crystal; space group; method; D(E) averaged from about 0.4 eV below to about 0.4 eV above EF [states/eV per atom]
NiCu4; C2/m; hybrid DFT (HSE06); 0.321
Pt₅Ge; P-1; hybrid DFT (HSE06); 0.570